Calculations on Eu2CoSi2O7 (P-421m) with r2SCAN+U yield a net magnetic moment of 0.92 μB per atom.
Calculations on K₂Ag₄S₃ (C2/m) with DFT (PBE) yield a density of 4.73 g/cm³, an energy above competing phases of 31 meV/atom and a cohesive energy of 2.83 eV/atom.